{"compound": "orthorhombic SnGaMg₁₄", "space_group": "Amm2, #38", "system": "neutral vacancy on the Mg sublattice (V_{Mg}) (site 7 of 7), periodic cell with 32 atoms", "method": "DFT (LDA)", "density of states within about 0.4 eV of the Fermi level [states/eV per atom]": 0.344}
{"compound": "monoclinic Bi₄Ti", "space_group": "C2/c, #15", "system": "Hf on the Ti site (Hf_{Ti}), 1 in every 6 substituted", "method": "DFT-PBEsol", "density of states within about 0.4 eV of the Fermi level [states/eV per atom]": 0.680}